Simulation summary

adsorbed BCl3 on a bare β-Mo2N (001) surface, coverage 0.69 per nm², reacted: split into B (on Mo) and 3 × Cl (on Mo), 3 B-Cl bonds opened / r2SCAN+rVV10 (remark: this method missed its lab check; the surface is metastable, as it has a lower form; other products may be lower) / reactive adsorption energy from the gas (negative if exothermic) -5.75 eV
HfCl4 adsorbed on bare NiAl(110), coverage 1.08 per nm², intact / r2SCAN+rVV10 / net Bader charge on the adsorbate -0.81 e / work function change on adsorption 0.04 eV